Q: What does HSE06 hybrid DFT give for a native O interstitial (O_i) in IGZO (P2/m) (Ga and Zn ordered in rows, charge -1, spin 1/2, about Cs symmetry, nucleus: In with 6 O at 2.12 to 2.24 Å, 5.96 Å from the atom with the most spin, mean of 2 alike) (remark: this charge is never the stable one; the state is in doubt)?
A: The NQCC of ¹¹⁵In is 184 MHz, the electric field gradient asymmetry parameter is 0.33 and the net unpaired spin inside the atomic Voronoi polyhedron is 0.000 electrons.

Q: What does rev-vdW-DF2 give for the band of the O-H stretch of OH bonded to Si (one mode per cell) at the reacting site after the step O-SiH2I* + H2O → O-SiH2(OH)* + HI (earlier: SiH2I2 binds at O-H and loses I as HI) on α-cristobalite SiO2(101) slab bearing 4.9 single silanols (≡Si-OH) per square nanometer of surface (1.6 nm² cell) (remark: the product may have lower forms)?
A: The d_avg of the bonds involved in the stretching mode is 0.976 Å.

Task: estimate the r2SCAN+rVV10 result for Co2(CO)8 adsorbed on the clean Si-Co-Si-terminated CoSi2(111) surface (coverage 0.91 per nm², reacted: split into 2 × CoC4O4 (on Co and Si), 1 Co-Co bond opened) (remark: not checked against measurements; other products may be lower).
Answer: energy change on reactive adsorption of the gas-phase molecule (negative if exothermic) -3.24 eV

Task: estimate the ωB97M-V//ωB97X-D3(BJ) result for gaseous Mo(NtBu)2⁻ (anion of: bis(tert-butylimido)molybdenum).
Answer: lowest-energy spin multiplicity 4

Task: estimate the r2SCAN+rVV10//rev-vdW-DF2 result for CH2N* → HCN* + H* on the Si-terminated NbSi2(10-12) surface (remark: the same calculation in rev-vdW-DF2 missed its lab check; the surface itself rearranges).
Answer: intrinsic activation energy of the surface step, from the adsorbed reactant 1.32 eV

Q: What does r2SCAN meta-GGA give for nickel monosilicide (Pnma) (MnP-type structure, axes b < a < c, in tension along [100], other stresses relaxed)?
A: The transverse strain perpendicular to the loading direction and to [010] at 1% tensile strain is 0.2 %, the transverse strain perpendicular to the loading direction and to [010] at 2.5% tensile strain is 0.5 %, the transverse strain perpendicular to the loading direction and to [010] at 3.1% tensile strain is 0.5 %, the transverse strain perpendicular to the loading direction and to [010] at 3.8% tensile strain is 0.6 % and the transverse strain perpendicular to the loading direction and to [010] at 4.1% tensile strain is 0.8 %.

Q: What does scalar-relativistic Hartree-Fock give for the nitrogen–cesium neutral-atom pair in isolation (lowest electronic state found, head-on collision, by centre-of-mass energy) (remark: not checked against measurements)?
A: The turning-point distance for a collision energy of 3 eV is 1.908 Å, the turning-point distance for a collision energy of 10 eV is 1.457 Å, the turning-point distance for a collision energy of 30 eV is 1.194 Å, the turning-point distance for a collision energy of 100 eV is 0.936 Å, the turning-point distance for a collision energy of 300 eV is 0.688 Å and the turning-point distance for a collision energy of 1000 eV is 0.4619 Å.

Task: estimate the transition-state theory on r2SCAN+rVV10 result for the reaction SiH3Me → SiH2Me* + H* (SiH3Me = methylsilane) on non-crystalline Al2O3 with 7.2 surface OH groups per square nanometer (1.11 nm² cell, gas at 10 Pa) (remark: this method missed its lab check on sticking probabilities; includes a surface proton's move; one patch of a glass that a learned potential made; the product can fall back, so it assumes a further step that takes 1 s; the slab has a lower form; with estimated vibrations).
Answer: log10 of the net rate per site in s⁻¹ at 150 °C, ignoring competing reactions -18.7, log10 of the net rate per site in s⁻¹ at 250 °C, ignoring competing reactions -17.9, log10 of the net rate per site in s⁻¹ at 350 °C, ignoring competing reactions -17.3 and log10 of the net rate per site in s⁻¹ at 450 °C, ignoring competing reactions -16.9

Task: estimate the DFT (PBEsol) result for hexagonal pentatitanium trisilicide (remark: not checked against measurements).
Answer: ρ₀λ product along a (constant mean free path approximation) 26.1 ×10⁻¹⁶ Ω m², resistivity–mean free path product for transport along c, constant-λ approximation 16.0 ×10⁻¹⁶ Ω m² and directionally averaged resistivity–mean free path product, constant-λ approximation 21.5 ×10⁻¹⁶ Ω m²

Q: What does DFT (PBEsol) give for Co diffusing interstitially in 4H-silicon carbide (path: the lowest for long-range travel within one plane, charge 0) (remark: the supercell may bias an open shell's anisotropy; not checked against measurements)?
A: The strain derivative of the migration barrier for biaxial strain in the (001) plane (tensile positive) is -172 meV/%, the minimum strain derivative of the migration barrier over orientations, uniaxial stress along [100] (tensile strain positive) is -117 meV/% and the max. dE_m/dε over orientations (uniaxial stress ∥ [100], tensile ε > 0) is -4 meV/%.

Task: estimate the rev-vdW-DF2 result for splitting of chemisorbed Ru(PF3) into a ruthenium adatom and adsorbed PF3 on Ru(0001).
Answer: d(Ru–F) at the transition state for the bond being cleaved 3.34 Å, magnitude of the imaginary frequency at the transition state in the rigid-slab approximation 71 cm^-1, net charge on the adsorbate at the saddle point (Bader partitioning) -0.26 e and change in forward activation energy on including zero-point energy -0.02 eV

Task: estimate the RPBE result for 4-atom Re cluster on the W(110) surface (unreacted with the surface) (remark: the same calculation in r2SCAN+rVV10 missed its lab check).
Answer: energy of the heaped or upright form less the flat-lying form 2.08 eV

Q: What does r2SCAN-D4//PBE0-D3(BJ) give for the gas-phase reaction CH3F → CH2F + H?
A: The enthalpy of bond dissociation at 298 K is 400.1 kJ/mol.

Task: estimate the B3LYP-D4/C-PCM result for aqueous-phase scission of the aluminum–nitrogen bond in Al(OH)2(H2O)-NHAl(OH)2(H2O) (a molecular model for AlN) by the OH⁻ ion (3 further explicit waters, etchant at 1 mol/L, hydrolysis) (remark: this method missed its lab check; the metal has fewer neighbors than in many solids, so may react far more easily than its film; the metal may hold too few waters; ωB97M-V's barriers on metals are below measured ones; forms with a further bridge, which can be much lower, were left out).
Answer: free energy difference at 25 °C between the two points that fix the ωB97M-V barrier (upper minus lower) 57.6 kJ/mol

Q: What does B3LYP-D4/C-PCM give for the reaction in water of the H2PO4⁻ anion with the silicon nitride model compound Si(NH2)2(OH)-NHSiH3 to break the Si–N bond (3 further explicit waters, etchant at 1 mol/L, associative path) (remark: this method missed its lab check; ωB97M-V's Si-N barriers are far below those from measured etch rates)?
A: The free energy difference at 25 °C between the two points that fix the ωB97M-V barrier (upper minus lower) is 29.2 kJ/mol.

Q: What does RPBE//rev-vdW-DF2 give for the loss of one O atom from adsorbed CH2C(O)CHC(CH2)O to the Mo(111) surface, leaving CH2CCHC(CH2)O* and O*?
A: The intrinsic activation energy of the surface step, from the adsorbed reactant is 0.70 eV.